Simulation summary

Crystal & Symmetry & System & Method & Remark & Result \\
\hline
amorphous indium gallium zinc oxide with an atomic ratio of In:Ga:Zn = 2:1:2 & - & O atom (bonded to 1 Ga and 3 Zn; 3.23 Å from the defect) at an O vacancy holding one H (charge +1; as H on metal; the missing O was bonded to 1 In, 1 Ga and 1 Zn; nearest metals Ga at 1.8 Å, Zn at 1.9 Å, In at 2.2 Å, In at 3.5 Å and Ga at 3.5 Å) & HSE06 on r2SCAN geometries & such values missed their lab check; a learned potential made the glass & ¹⁷O QCC (C_Q) 1.01 MHz \\
oxygen vacancy near the Al2O3/Ge(001) interface & - & 3.5 Å into the amorphous Al2O3 from interface 1, the upper (001) face of Ge against Al2O3, at a site bonded to 3 Al & r²SCAN & one site in one model; one charge is only metastable; includes a wider rearrangement of the stack; not converged with the cell's size; a lower structure may be missing; the same calculation in HSE06 missed its lab check & Et − Ev (+2/+1), Ge 2.08 eV; Et − Ev (+2/0), Ge 1.28 eV \\
gas-phase reaction TaH5 + H2S → TaH4(SH) + H2 & - & - & PBE0-D3(BJ) & - & magnitude of the imaginary frequency at the transition state 689 cm-1; d(S-H) of the breaking bond in the transition state 1.571 Å; d(Ta-H) of the breaking bond in the transition state 1.867 Å; R(H-H) at the transition state, bond formation 1.131 Å; length of the incipient Ta-S bond at the first-order saddle point 2.601 Å \\
low quartz (silicon dioxide) & - & Ga dopant on a Si site next to a B dopant on a Si site, charge -1, spin 1/2, about C1 symmetry, nucleus: Si with 4 O at 1.60 to 1.63 Å, 3.17 Å from the atom with the most spin & DD-PBE0 on HSE06 geometries & - & ∫(ρ↑ − ρ↓) dV over the atom's Voronoi cell -0.001 electrons \\
Rh & Fm-3m & jump of one solute Re atom into a neighboring Rh vacancy, 2.69 Å jump with fractional vector 0, 0.5, 0.5 & PBEsol + a wind-force scattering model & the same calculation in r2SCAN missed its lab check; not relaxed in its magnetic state; its sign is often wrong in transition metals & K (= Z*w·ρ, j ∥ jump direction, negative along the electron flow) 130 μΩ·cm \\
amorphous indium gallium zinc oxide with an atomic ratio of In:Ga:Zn = 4:2:3 & - & In atom (with a share of the trapped electrons; neighbours O at 2.16, 2.18, 2.24, 2.25 and 2.28 Å; nearest metal In at 2.80 Å; 4.8 Å from the defect) at interstitial H (charge -1; as a hydroxyl; nearest metals In at 2.6 Å, In at 2.7 Å, In at 2.8 Å, In at 2.8 Å and Zn at 3.1 Å) & LAK ΔSCF on r2SCAN geometries & not checked against measurements; a learned potential made the glass; it may ionize in a larger cell; metals trap two of the electrons, and in HSE06 such forms are almost never as stable as charge +1; includes a lasting rearrangement of the glass; without the cell's charged background, about 0.2 eV higher per unit of positive charge & ΔEB(In 3d) with respect to the pristine-film In average -0.45 eV \\
amorphous InGaZnO4 of low density (4.75 g/cm³) & - & O atom (bonded to 1 In, 2 Ga and 1 Zn at 1.87 to 2.33 Å), defect-free, quenched sample 1 & HSE06 on r2SCAN geometries & such values missed their lab check; a learned potential made the glass & ¹⁷O QCC (C_Q) -3.20 MHz \\
amorphous indium gallium zinc oxide with an atomic ratio of In:Ga:Zn = 10:1:1 & - & O atom (bonded to 3 In at 2.08 to 2.15 Å), defect-free, quenched sample 1 & r2SCAN with semicore states & such values missed their lab check; a learned potential made the glass & ¹⁷O QCC (C_Q) 3.50 MHz \\
gas-phase reaction SiH3OC(CF3)(CHC(CF3)(O)) → SiHOC(CF3)(CHC(CF3)(O)) + H2 & - & - & r2SCAN+rVV10//ωB97M-V & the same calculation in ωB97M-V missed its lab check on main-group barriers & activation enthalpy ΔH‡ at 298 K, one step 236.8 kJ mol⁻¹ \\
aluminum replacing zirconium paired with a vacancy of oxygen at the 180-degree domain wall on (010) in polar orthorhombic (Pca21) ZrO2 & - & with the tetragonal pattern kept and the polar layers in register, charge +1, defect at (0, 0, 0) and (-0.25, -0.25, 0.25) of the non-polar parent's cell, 3-fold O site, one defect per 54 Å² of wall & r2SCAN+rVV10 & not checked against measurements; the wall slides freely from some places; uncorrected for its images' field, which can attract the wall & defect–domain-wall binding energy (positive = attractive) 1.015 eV \\
chlorine-terminated Si(001)-2×1 surface & - & neutral N atom on Si's site, 2.36 nm² cell & r2SCAN+rVV10 & includes a rearrangement of the surface; the dopant has lost some of that site's bonds & average length of the bonds to the host lattice formed by nitrogen in the topmost atomic plane 1.80 Å; average bond length between N in the second atomic layer and its host neighbors 1.81 Å \\
monoclinic ZrO2 & P21/c & Ru on Zr's site & r2SCAN with HSE06 band edges & not converged with the cell's size; a charge may not be stable; less sure for a partly filled d or f shell; the carriers may be the host's own; the host's gap may be too narrow & ε(+3/+4) − Ev 0.07 eV; Ec − ε(+3/+4) 5.13 eV \\